Calculated properties

We ran r²SCAN on ScTiN2 in Fd-3m and found that its optical transmission window width above the lowest-energy plasmon is 0.00 eV, its hyperbolic bandwidth is 0.00 eV, its chroma in the L*a*b* color space is 7, its lightness L* is 51, its a* value is -7 and its CIE 1976 colour parameter b* is 0.0.
When OSbSr3 in #221 is calculated with r2SCAN+rVV10, the optical transmission window width above the lowest-energy plasmon is 0.79 eV, the hyperbolic bandwidth is 0.00 eV, the chroma in the L*a*b* color space is 33, the lightness L* is 34, the a* value is 12 and the CIE 1976 colour parameter b* is -31.